tantalum disulphide, sheet by rSCAN → density of electronic states g(E) within roughly 0.2 eV on either side of the Fermi level 0.723 states/eV per atom
Cr2S2Se, sheet, two layers, turned 180°, S over Cr by LDA (VWN) → density of electronic states g(E) within roughly 0.2 eV on either side of the Fermi level 0.756 states/eV per atom, DOS spin polarization near E_F 24.50 %, largest single-site spin moment (m_max) 1.868 Bohr magnetons
PtNiSe2, sheet, two monolayers stacked with a 180° twist, selenium above platinum by LDA → density of electronic states g(E) within roughly 0.2 eV on either side of the Fermi level 0.607 states/eV per atom
vanadium(IV) sulfide, sheet, double layer, 180° relative rotation, S facing a hollow of the other layer by LDA → density of electronic states g(E) within roughly 0.2 eV on either side of the Fermi level 0.901 states/eV per atom, largest single-site spin moment (m_max) 0.001 Bohr magnetons
niobium(IV) sulfide, sheet, double layer, 180° relative rotation, S facing a hollow of the other layer by LDA → density of electronic states g(E) within roughly 0.2 eV on either side of the Fermi level 0.800 states/eV per atom, interlayer binding energy E_b of the two sheets 0.334 J/m2
SiTe2, sheet, two layers, parallel, Te over Si by PBE+D3(BJ) → density of electronic states g(E) within roughly 0.2 eV on either side of the Fermi level 0.476 states/eV per atom, interlayer binding energy E_b of the two sheets 0.382 J/m2
Pt3Se4Te2, sheet by PBE+D3(BJ) (remark: doubtful) → density of electronic states g(E) within roughly 0.2 eV on either side of the Fermi level 0.242 states/eV per atom
Al2PbGeI2, sheet, two layers, parallel, I over Al by LDA → density of electronic states g(E) within roughly 0.2 eV on either side of the Fermi level 0.343 states/eV per atom
titanium disulphide, sheet, 2L, θ = 180°, S atop S by vdW-DF-cx → density of electronic states g(E) within roughly 0.2 eV on either side of the Fermi level 0.133 states/eV per atom, interlayer binding energy E_b of the two sheets 0.286 J/m2
GeSb2S4, sheet, bilayer, 0° twist, S over deeper-lying S by LDA → density of electronic states g(E) within roughly 0.2 eV on either side of the Fermi level 0.109 states/eV per atom
GaSb, sheet, two layers, turned 180°, Sb over Ga by r²SCAN → density of electronic states g(E) within roughly 0.2 eV on either side of the Fermi level 0.386 states/eV per atom
cobalt(IV) oxide, sheet by PBE+D3(BJ) → density of electronic states g(E) within roughly 0.2 eV on either side of the Fermi level 0.713 states/eV per atom, DOS spin polarization near E_F -86.77 %, largest single-site spin moment (m_max) 0.763 Bohr magnetons
NiSO, sheet, two monolayers stacked with a 180° twist, oxygen above nickel by rev-vdW-DF2 → density of electronic states g(E) within roughly 0.2 eV on either side of the Fermi level 0.414 states/eV per atom, interlayer binding energy E_b of the two sheets 0.562 J/m2
HfSTe, sheet, bilayer, 0° twist, S atop S by LDA → density of electronic states g(E) within roughly 0.2 eV on either side of the Fermi level 0.244 states/eV per atom